Computed values

## ordered Zr0.25Ti0.75O2 (P-4m2, #115), -3.6% biaxial strain parallel to (110), zero out-of-plane strain
r2SCAN meta-GGA results
remark: doubtful
hole conductivity effective mass (directional harmonic mean): 2.036 m_0

## Cs3BrI2 (P4/mmm, #123), +1.5% biaxial strain parallel to (001)
LAK results
hole conductivity effective mass (directional harmonic mean): 1.162 m_0

## RbBiS2 (R-3m, #166)
DFT (PBE) results
remark: doubtful
hole conductivity effective mass (directional harmonic mean): 0.964 m_0

## Ga2B3P5 (Imm2, #44), +1.2% [001] uniaxial strain
DFT (PBEsol) results
remark: doubtful: the gap is so narrow that the bands may be inverted
hole conductivity effective mass (directional harmonic mean): 0.302 m_0